DFT results

Compound & System & Theory & Remark & Result \\
\hline
InGaZnO$_{4}$ quenched into the amorphous state at 3 K ps⁻¹ & O atom (bonded to 1 In, 1 Ga and 1 Zn at 1.87 to 2.10 Å), quenched structure 8, no defects & DFT (r2SCAN) & such values missed their lab check; a learned potential made the glass & quadrupole coupling C_Q of ¹⁷O -4.64 MHz; field-gradient asymmetry η 0.72 \\
α-quartz SiO$_{2}$ & F$_{O}$–P$_{Si}$, q = -2 & DFT (r2SCAN) & - & Bader charge of O (mean over 2 atoms 2.4 Å from the defect's centre) -1.58 e; Bader charge of Si (one atom 2.6 Å from the defect's centre) 2.90 e; Bader charge of O (one atom 2.6 Å from the defect's centre) -1.58 e; Bader charge of Si (one atom 3.1 Å from the defect's centre) 3.18 e; Bader charge of O (one atom 3.5 Å from the defect's centre) -1.62 e; Bader charge of O (one atom 3.6 Å from the defect's centre) -1.61 e \\
amorphous Si$_{3}$N$_{4}$ film surface with NH$_{2}$ and NH site densities of 4.3 and 4.3 nm⁻², respectively & bis(cyclopentadienyl)ruthenium adsorbed on a full inhibitor layer of acetylacetone (enol) (bound by Hacac + NH2* → C5H7O2* + NH3; 3.4 per nm²), less one molecule per cell,, 1.16 nm² supercell & optB88-vdW//r2SCAN+rVV10 & not checked against measurements; one patch of a glass that a learned potential made; the slab has a lower form & molecular adsorption energy (negative if bound) -0.90 eV \\
pristine Ru(0001) & reaction HfCl4 → HfCl3* + Cl* at a full inhibitor layer of C6H6 (bound by C6H6 → C6H6*; 2.5 per nm²), 1.57 nm² supercell & r2SCAN+rVV10 & the inhibitors move aside, over an unknown barrier & Bader charge of the reacting Ru atom at the transition state 0.09 e; Bader charge of the reacting Hf atom at the transition state 2.32 e; Bader charge of the reacting Cl atom at the transition state -0.59 e \\
excess nitrogen atom in a-Ru$_{50}$Ta$_{50}$ & in one cell, at the most stable site, with nearby atoms Ta 2.09, Ta 2.12, Ta 2.13, Ta 2.15, Ru 2.16, Ru 2.40 Å away, without zero-point energy & DFT (r2SCAN) & not checked against measurements; a learned potential made the glass & solution energy at the most stable site (per atom, from N2 gas) -1.99 eV \\
hydroxylated m-HfO$_{2}$($\bar{1}$11) with terminal and bridging OH coverages of 2.3 and 2.3 nm⁻² & surface O atom (bonded to Hf, and to Hf of the adsorbate; accepting an H bond from O; 0.1 Å above the adsorbate-free surface's top heavy atom) beside reacted Hf(NMe2)4 (split into C6H18HfN3 (on Hf and O) and C2H7N (with H from the slab, with no bond to the surface)), adsorbed at an areal density of 0.76/nm² & r2SCAN on r2SCAN+rVV10 geometries & other products may be lower & Bader charge of O (ground state) -1.25 e; Bader charge of O (with the core hole, counting its charge) -0.76 e \\
Ti(NEtMe)4 adsorbed on hydroxylated α-Al2O3(0001), with 15.3 bridging OH per nm² & undissociated, 0.73 molecules/nm² & ωB97M-V//r2SCAN+rVV10 & not checked against measurements & adsorption energy (negative if bound) -1.14 eV \\
MoO$_{2}$Cl$_{2}$* dissociation to MoO$_{2}$Cl* + Cl* at the (111) surface of molybdenum & - & harmonic transition-state theory on r2SCAN+rVV10//rev-vdW-DF2 & the same calculation in rev-vdW-DF2 missed its lab check on barriers; the barrier may be too low, as DFT didn't follow the whole path; it probably has a faster way to split & log10 of the forward rate constant in s⁻¹ (200 °C) 11.7; log10 of the forward rate constant in s⁻¹ (300 °C) 11.9; log10 of the forward rate constant in s⁻¹ (400 °C) 12.1; log10 of the backward rate constant in s⁻¹ (300 °C, per site at unit coverages) 5.0; log10 of the reaction probability per collision from the gas (300 °C) 0.0 \\
reaction Ti(CH3CH(CH3)O)(NH)* → Ti(CH3CH(CH3)O)* + NH* on N/Ti-terminated TiN(100) & - & harmonic transition-state theory on optB88-vdW//rev-vdW-DF2 & the same calculation in rev-vdW-DF2 missed its lab check on barriers & log10 of the forward rate constant in s⁻¹ (200 °C) -16.2; log10 of the forward rate constant in s⁻¹ (300 °C) -11.1; log10 of the forward rate constant in s⁻¹ (400 °C) -7.4; log10 of the backward rate constant in s⁻¹ (300 °C, per site at unit coverages) 9.7 \\